We ran r²SCAN on the (013) surface of GdTaON2 (Pna21) and found that its E_surf is 1.57 J/m2. We ran HSE06 on Zn2CdSe3 (#36) and found that its calculated minimum direct energy gap is 2.14 eV and its calculated band-gap energy (incl. SOC) is 2.00 eV. When HfCeSbO6 (#149) is calculated with r²SCAN, the average sound velocity v_m is 3.22 km/s, the fastest elastic wave speed in any crystal direction is 6.33 km/s, the minimum sound velocity over all directions is 2.55 km/s, the acoustic impedance Z (polycrystal) is 39.2 MRayl and the κ_min (Cahill, 300 K) is 0.96 W/m·K. We ran r2SCAN+rVV10 on ZnHgMg2Te4 (#82) and found that its magnetic moment is 0.00 μ_B/atom. When Mo3Al4Mn2BeMgO16 (#156) is calculated with HSE06, the volume is 10.1 Å3/atom. When hexagonal perovskite Ta4Ba5O15 is calculated with Meep, on r2SCAN with the gap of HSE06, the extinction ratio of the wire-grid polariser at a wavelength of 193 nm is 22.4 dB and the transmittance of the wire-grid polariser at a wavelength of 193 nm is 25 %. When PtScTe (P4/nmm) is calculated with r2SCAN+rVV10, the shear elastic modulus is 30 GPa and the modulus of elasticity in tension is 81 GPa. We ran r²SCAN on Ba4LiGe2ON5 (#1) and found that its calculated band gap is 2.36 eV. When spinel zirconium(IV) nitride is calculated with r2SCANh, the E_form is -1.79 eV atom⁻¹. We ran r2SCAN+rVV10 on Bi5Se8 (#216) and found that its volume is 33.0 Å3/atom. When W7Sn4S14Cl8 (#143) is calculated with r2SCAN+rVV10, the volumetric mass density is 5.36 g/cm³, the decomposition energy (negative if stable) is 45 meV per atom and the atomisation energy per atom is 4.81 eV atom⁻¹. We ran r2SCAN+U on CuSiBO4 (I-4) and found that its shear elastic modulus is 67 GPa and its modulus of elasticity in tension is 174 GPa.